At the optB88-vdW level, a sheet of PbSi3C3Sn in R3m (2 layers) shows a DOS near E<sub>F</sub> (about ±0.2 eV) of 0.221 states/eV per atom.
At the DFT (PBEsol) level, a neutral titanium-on-lead antisite (TiPb) in lead zirconate titanate 50/50 in Pmm2, No. 25 (30-atom simulation cell) shows a total spin moment m<sub>s</sub> of the cell of 2 μ_B and a largest single-site spin moment (m<sub>max</sub>) of 0.686 μ_B.